Simulation summary

## gas-phase reaction ReCp(vtms)(CO)2 → ReCp(CO)2 + SiMe3(vinyl), vtms: vinyltrimethylsilane
a collision-limit estimate on ωB97M(2)//PBE0-D3(BJ) results
remark: not checked against measurements
log10 of an upper bound on the high-pressure rate constant in s⁻¹ (200 °C): -6.2
log10 of an upper bound on the high-pressure rate constant in s⁻¹ (300 °C): -1.6
log10 of an upper bound on the high-pressure rate constant in s⁻¹ (400 °C): 1.7

## gas-phase reaction AlMe2(OMe) → AlMe(OMe) + Me
a collision-limit estimate on ωB97M(2)//PBE0-D3(BJ) results
remark: not checked against measurements
log10 of an upper bound on the high-pressure rate constant in s⁻¹ (200 °C): -20.8
log10 of an upper bound on the high-pressure rate constant in s⁻¹ (300 °C): -14.0
log10 of an upper bound on the high-pressure rate constant in s⁻¹ (400 °C): -9.3

## gas-phase reaction AsH2 → AsH + H
a collision-limit estimate on ωB97M(2)//PBE0-D3(BJ) results
remark: not checked against measurements
log10 of an upper bound on the high-pressure rate constant in s⁻¹ (200 °C): -16.4
log10 of an upper bound on the high-pressure rate constant in s⁻¹ (300 °C): -10.8
log10 of an upper bound on the high-pressure rate constant in s⁻¹ (400 °C): -6.8

## gas-phase reaction BH2Me → BHMe + H
a collision-limit estimate on ωB97M-V//PBE0-D3(BJ) results
remark: not checked against measurements
log10 of an upper bound on the high-pressure rate constant in s⁻¹ (200 °C): -31.8
log10 of an upper bound on the high-pressure rate constant in s⁻¹ (300 °C): -23.3
log10 of an upper bound on the high-pressure rate constant in s⁻¹ (400 °C): -17.4

## gas-phase reaction InH2(iBu) → InH2 + iBu
a collision-limit estimate on ωB97M-V//PBE0-D3(BJ) results
remark: not checked against measurements
log10 of an upper bound on the high-pressure rate constant in s⁻¹ (200 °C): -9.5
log10 of an upper bound on the high-pressure rate constant in s⁻¹ (300 °C): -4.6
log10 of an upper bound on the high-pressure rate constant in s⁻¹ (400 °C): -1.1

## gas-phase reaction SnH3Me → SnH3 + Me
a collision-limit estimate on CCSD(T)//PBE0-D3(BJ) results
remark: not checked against measurements
log10 of an upper bound on the high-pressure rate constant in s⁻¹ (200 °C): -13.9
log10 of an upper bound on the high-pressure rate constant in s⁻¹ (300 °C): -8.3
log10 of an upper bound on the high-pressure rate constant in s⁻¹ (400 °C): -4.5

## gas-phase reaction CrBr3 → CrBr2 + Br
a collision-limit estimate on CCSD(T)//PBE0-D3(BJ) results
remark: not checked against measurements; the program warned about an electronic state
log10 of an upper bound on the high-pressure rate constant in s⁻¹ (200 °C): -3.9
log10 of an upper bound on the high-pressure rate constant in s⁻¹ (300 °C): -0.3
log10 of an upper bound on the high-pressure rate constant in s⁻¹ (400 °C): 2.3

## gas-phase reaction AuMe(PMe3) → AuMe + PMe3
a collision-limit estimate on ωB97M-V//PBE0-D3(BJ) results
remark: not checked against measurements
log10 of an upper bound on the high-pressure rate constant in s⁻¹ (200 °C): -3.5
log10 of an upper bound on the high-pressure rate constant in s⁻¹ (300 °C): 0.2
log10 of an upper bound on the high-pressure rate constant in s⁻¹ (400 °C): 2.8

## gas-phase reaction Zr(OH)(OMe)3 → Zr(OMe)3 + OH
a collision-limit estimate on CCSD(T)//PBE0-D3(BJ) results
remark: not checked against measurements
log10 of an upper bound on the high-pressure rate constant in s⁻¹ (200 °C): -39.4
log10 of an upper bound on the high-pressure rate constant in s⁻¹ (300 °C): -29.4
log10 of an upper bound on the high-pressure rate constant in s⁻¹ (400 °C): -22.3

## gas-phase reaction Cu(acnac) → Cu + acnac, acnac: 4-methylamino-3-penten-2-onato
a collision-limit estimate on ωB97M-V//PBE0-D3(BJ) results
remark: not checked against measurements
log10 of an upper bound on the high-pressure rate constant in s⁻¹ (200 °C): -19.3
log10 of an upper bound on the high-pressure rate constant in s⁻¹ (300 °C): -12.9
log10 of an upper bound on the high-pressure rate constant in s⁻¹ (400 °C): -8.4

## gas-phase reaction SiF2 → SiF + F
a collision-limit estimate on PBE0-D3(BJ) results
remark: not checked against measurements
log10 of an upper bound on the high-pressure rate constant in s⁻¹ (200 °C): -51.9
log10 of an upper bound on the high-pressure rate constant in s⁻¹ (300 °C): -39.9
log10 of an upper bound on the high-pressure rate constant in s⁻¹ (400 °C): -31.5

## gas-phase reaction In(nacnac) → In + nacnac, nacnac: N,N'-dimethyl-2,4-pentanediiminato
a collision-limit estimate on PBE0-D3(BJ) results
remark: not checked against measurements; spin-orbit coupling is treated only roughly
log10 of an upper bound on the high-pressure rate constant in s⁻¹ (200 °C): -17.5
log10 of an upper bound on the high-pressure rate constant in s⁻¹ (300 °C): -11.4
log10 of an upper bound on the high-pressure rate constant in s⁻¹ (400 °C): -7.1

## gas-phase reaction AlH2Et → AlHEt + H
a collision-limit estimate on CCSD(T)//PBE0-D3(BJ) results
remark: not checked against measurements
log10 of an upper bound on the high-pressure rate constant in s⁻¹ (200 °C): -22.6
log10 of an upper bound on the high-pressure rate constant in s⁻¹ (300 °C): -15.7
log10 of an upper bound on the high-pressure rate constant in s⁻¹ (400 °C): -10.9

## gas-phase reaction In(SH)3 → In(SH)2 + SH
a collision-limit estimate on ωB97M(2)//PBE0-D3(BJ) results
remark: not checked against measurements
log10 of an upper bound on the high-pressure rate constant in s⁻¹ (200 °C): -15.5
log10 of an upper bound on the high-pressure rate constant in s⁻¹ (300 °C): -9.6
log10 of an upper bound on the high-pressure rate constant in s⁻¹ (400 °C): -5.5

## gas-phase reaction TiCl3(SMe) → TiCl3 + SMe
a collision-limit estimate on ωB97M-V//PBE0-D3(BJ) results
remark: not checked against measurements; unsure, as CCSD(T) disagrees
log10 of an upper bound on the high-pressure rate constant in s⁻¹ (200 °C): -8.3
log10 of an upper bound on the high-pressure rate constant in s⁻¹ (300 °C): -3.8
log10 of an upper bound on the high-pressure rate constant in s⁻¹ (400 °C): -0.7

## gas-phase reaction ZnMe(NEt2) → ZnMe + NEt2
a collision-limit estimate on ωB97M-V//PBE0-D3(BJ) results
remark: not checked against measurements
log10 of an upper bound on the high-pressure rate constant in s⁻¹ (200 °C): -14.2
log10 of an upper bound on the high-pressure rate constant in s⁻¹ (300 °C): -8.4
log10 of an upper bound on the high-pressure rate constant in s⁻¹ (400 °C): -4.4

## the gas-phase reaction Si(NMe2)3(OSiH3) → Si(NMe2)3 + OSiH3
a collision-limit estimate on r²SCAN-D4//PBE0-D3(BJ) results
remark: not checked against measurements
log10 of an upper bound on the high-pressure rate constant in s⁻¹ (200 °C): -40.9
log10 of an upper bound on the high-pressure rate constant in s⁻¹ (300 °C): -30.3
log10 of an upper bound on the high-pressure rate constant in s⁻¹ (400 °C): -22.9

## the gas-phase reaction Hf(MeCp)(NEtMe)3 → Hf(MeCp)(NEtMe)2 + NEtMe
a collision-limit estimate on PBE0-D3(BJ) results
remark: not checked against measurements
log10 of an upper bound on the high-pressure rate constant in s⁻¹ (200 °C): -18.4
log10 of an upper bound on the high-pressure rate constant in s⁻¹ (300 °C): -11.5
log10 of an upper bound on the high-pressure rate constant in s⁻¹ (400 °C): -6.8

## gas-phase reaction [Y(iPr)3]2 → 2 Y(iPr)3
a collision-limit estimate on r²SCAN-D4//PBE0-D3(BJ) results
remark: not checked against measurements
log10 of an upper bound on the high-pressure rate constant in s⁻¹ (200 °C): 0.4
log10 of an upper bound on the high-pressure rate constant in s⁻¹ (300 °C): 3.9
log10 of an upper bound on the high-pressure rate constant in s⁻¹ (400 °C): 6.3

## gas-phase reaction InCl(OiPr)2 → In(OiPr)2 + Cl
a collision-limit estimate on r²SCAN-D4//PBE0-D3(BJ) results
remark: not checked against measurements
log10 of an upper bound on the high-pressure rate constant in s⁻¹ (200 °C): -22.9
log10 of an upper bound on the high-pressure rate constant in s⁻¹ (300 °C): -16.0
log10 of an upper bound on the high-pressure rate constant in s⁻¹ (400 °C): -11.1

## the gas-phase reaction ZnCl(dmae) → ZnCl + dmae, dmae: 2-dimethylaminoethoxo
a collision-limit estimate on ωB97M(2)//PBE0-D3(BJ) results
remark: not checked against measurements
log10 of an upper bound on the high-pressure rate constant in s⁻¹ (200 °C): -27.6
log10 of an upper bound on the high-pressure rate constant in s⁻¹ (300 °C): -19.4
log10 of an upper bound on the high-pressure rate constant in s⁻¹ (400 °C): -13.6

## gas-phase reaction HfF4(thf) → HfF4 + THF, thf: tetrahydrofuran
a collision-limit estimate on ωB97M(2)//PBE0-D3(BJ) results
remark: not checked against measurements
log10 of an upper bound on the high-pressure rate constant in s⁻¹ (200 °C): 6.1
log10 of an upper bound on the high-pressure rate constant in s⁻¹ (300 °C): 8.0
log10 of an upper bound on the high-pressure rate constant in s⁻¹ (400 °C): 9.4

## the gas-phase reaction Co(iPr-amd)3 → Co(iPr-amd)2 + iPr-amd, iPr-amd: N,N'-diisopropylacetamidinato
a collision-limit estimate on PBE0-D3(BJ) results
remark: not checked against measurements; the functionals disagree widely
log10 of an upper bound on the high-pressure rate constant in s⁻¹ (200 °C): 10.9

## the gas-phase reaction BCl(NH2)2 → BCl(NH2) + NH2
a collision-limit estimate on PBE0-D3(BJ) results
remark: not checked against measurements
log10 of an upper bound on the high-pressure rate constant in s⁻¹ (200 °C): -39.0
log10 of an upper bound on the high-pressure rate constant in s⁻¹ (300 °C): -29.0
log10 of an upper bound on the high-pressure rate constant in s⁻¹ (400 °C): -21.9

## the gas-phase reaction Mo(NH2)4 → Mo(NH2)3 + NH2
a collision-limit estimate on ωB97M-V//PBE0-D3(BJ) results
remark: not checked against measurements
log10 of an upper bound on the high-pressure rate constant in s⁻¹ (200 °C): -13.1
log10 of an upper bound on the high-pressure rate constant in s⁻¹ (300 °C): -7.3
log10 of an upper bound on the high-pressure rate constant in s⁻¹ (400 °C): -3.3

## gas-phase reaction NbO(OH)3 → NbO(OH)2 + OH
a collision-limit estimate on CCSD(T)//PBE0-D3(BJ) results
remark: not checked against measurements
log10 of an upper bound on the high-pressure rate constant in s⁻¹ (200 °C): -35.9
log10 of an upper bound on the high-pressure rate constant in s⁻¹ (300 °C): -26.4
log10 of an upper bound on the high-pressure rate constant in s⁻¹ (400 °C): -19.8

## gas-phase reaction SnF2(OH)2 → SnF(OH)2 + F
a collision-limit estimate on ωB97M-V//PBE0-D3(BJ) results
remark: not checked against measurements
log10 of an upper bound on the high-pressure rate constant in s⁻¹ (200 °C): -33.6
log10 of an upper bound on the high-pressure rate constant in s⁻¹ (300 °C): -24.7
log10 of an upper bound on the high-pressure rate constant in s⁻¹ (400 °C): -18.5

## the gas-phase reaction Si(NMe2)(OiPr)3 → Si(OiPr)3 + NMe2
a collision-limit estimate on PBE0-D3(BJ) results
remark: not checked against measurements
log10 of an upper bound on the high-pressure rate constant in s⁻¹ (200 °C): -24.5
log10 of an upper bound on the high-pressure rate constant in s⁻¹ (300 °C): -16.7
log10 of an upper bound on the high-pressure rate constant in s⁻¹ (400 °C): -11.2

## gas-phase reaction Ba(NMe2)2 → Ba(NMe2) + NMe2
a collision-limit estimate on r²SCAN-D4//PBE0-D3(BJ) results
remark: not checked against measurements
log10 of an upper bound on the high-pressure rate constant in s⁻¹ (200 °C): -7.9
log10 of an upper bound on the high-pressure rate constant in s⁻¹ (300 °C): -3.2
log10 of an upper bound on the high-pressure rate constant in s⁻¹ (400 °C): 0.1

## gas-phase reaction SnH2(OMe2) → SnH2 + Me2O
a collision-limit estimate on PBE0-D3(BJ) results
remark: not checked against measurements
log10 of an upper bound on the high-pressure rate constant in s⁻¹ (200 °C): 9.8
log10 of an upper bound on the high-pressure rate constant in s⁻¹ (300 °C): 10.9
log10 of an upper bound on the high-pressure rate constant in s⁻¹ (400 °C): 11.7

## the gas-phase reaction SnF4(AsH3) → SnF4 + AsH3
a collision-limit estimate on ωB97M(2)//PBE0-D3(BJ) results
remark: not checked against measurements
log10 of an upper bound on the high-pressure rate constant in s⁻¹ (200 °C): 12.1
log10 of an upper bound on the high-pressure rate constant in s⁻¹ (300 °C): 12.9

## gas-phase reaction [Mg(CF3)2]2 → 2 Mg(CF3)2
a collision-limit estimate on PBE0-D3(BJ) results
remark: not checked against measurements; a species has a lower, rearranged form
log10 of an upper bound on the high-pressure rate constant in s⁻¹ (200 °C): 0.0
log10 of an upper bound on the high-pressure rate constant in s⁻¹ (300 °C): 3.3
log10 of an upper bound on the high-pressure rate constant in s⁻¹ (400 °C): 5.6